{"compound": "adsorbed NH2NH on Me-amd-precovered (2.4 nm⁻²) Ru(10-15)", "system": "1.69 nm² cell, Me-amd: N,N'-dimethylacetamidinate", "method": "rev-vdW-DF2", "smallest bond length between N of the adsorbate and Ru of the surface [Å]": 2.11, "intra-adsorbate N–H bond length [Å]": 1.03, "length of the N–N bond in the adsorbed state [Å]": 1.45}